Mo (Im-3m), N-N pair (interstitial N), 108-site supercell, 2.49 Å apart, sharing 1 host neighbour, each N beside 4 Mo by PBEsol on rescaled r²SCAN geometries (remark: not checked against measurements; the interaction reaches far, so further shells and periodic images may matter) => binding energy (positive if they attract) -0.526 eV